Simulation summary

Formula	Space group	System	Method	Remark	Result
In₃ZnAsSe₄	P1, triclinic	cadmium at the indium position (site 2 of 3), 1/12 substitution	DFT-r2SCAN	-	lattice parameter a 5.834 Å; b-axis lattice constant 7.156 Å; unit-cell edge length c 7.195 Å; mean distance between the dopant and its 4 nearest neighbours 2.646 Å; relative change in volume per atom -0.504 %
yttrium lead nitride (Y₇PbN₈)	P4/mmm, tetragonal	large pair separation	PET-OMat-S (machine-learned potential)	-	defect pairing energy (negative when pairing is favourable) -0.297 eV
vanadium telluride (V₂Te₃)	-	bismuth at the tellurium position (site 1 of 3) in a sheet, 8.33% Bi doping	r²SCAN+SOC	-	density of states N(E) averaged over approximately EF ± 0.4 eV 0.512 states/eV per atom
TiNbWCo9	Amm2	Ir substituting for Co (next to 8 Co, 2 Nb and 2 W), 1 in 18	DFT-r2SCAN	-	density of states N(E) averaged over approximately EF ± 0.4 eV 0.805 states/eV per atom
Fe3Si4	C2/m	(001) surface, 4.4 Å film	DFT-PBEsol	-	γ_surf 1.95 J/m2
Mg6Si2N	Fm-3m	(111) surface, 19.5 Å film	BEEF-vdW	-	density of states N(E) averaged over approximately EF ± 0.2 eV 0.317 states/eV per atom
pyrite-type IrO₂	-	hydrogen at the oxygen position, 12.5% H doping	HISS+SOC	-	density of states N(E) averaged over approximately EF ± 0.4 eV 0.239 states/eV per atom
manganese cobalt lead antimonide (Mn₂Co₄PbSb)	P4/mmm, tetragonal	-	DFT-r2SCAN	-	ρ 10.28 g/cm³; mean distance to the closest neighbouring atom 2.588 Å; mean nearest-neighbour (NN) distance of lead for a coordination number of 8 2.643 Å; mean nearest-neighbour (NN) distance of antimony for a coordination number of 8 2.570 Å
Sc4AgAl3	Pmmm	neutral Al vacancy (site 1 of 2), 32-atom cell, from the pure elements	DFT-HSE06	doubtful: it includes the strain energy of another functional's geometry	E_form 1.57 eV
BaAg2Bi2	P4/nmm	(100) surface, 7.4 Å film	HSE12s	doubtful: it includes the strain energy of another functional's geometry	γ_surf 0.55 J/m2
tin palladium telluride (SnPd₇Te₈)	Cm, monoclinic	large pair separation	r²SCAN+SOC	doubtful: it includes the strain energy of another functional's geometry	defect pairing energy (negative when pairing is favourable) 0.037 eV
calcium copper phosphide (CaCu₄P₂)	P4₂/mnm, tetragonal	(001) facet, 3.7 Å slab	PET-OMAD-S (machine-learned potential)	-	γ_surf 1.17 J/m2